Calculated properties

According to Boltzmann equation in r2SCAN, barium metatantalate (BaTa₂O₆) (P3̄1m) has a share of the lattice thermal conductivity that is tunnelling between modes at 300 K by the Boltzmann equation in r2SCAN of 8.06 %, a ratio of the best direction's lattice thermal conductivity to the worst's at 300 K by the Boltzmann equation in r2SCAN of 2.12, a lattice thermal conductivity in its worst direction at 300 K by the Boltzmann equation in r2SCAN of 1.84 W/(m K), a mean width of the phonons, as a share of their frequency, at 300 K by the Boltzmann equation in r2SCAN of 2.88 %, a mean lattice thermal conductivity at 300 K by the Boltzmann equation in r2SCAN of 3.22 W/(m K) and a mean lattice thermal conductivity in r2SCAN at 300 K in grains of 20 nm of 2.01 W/(m K).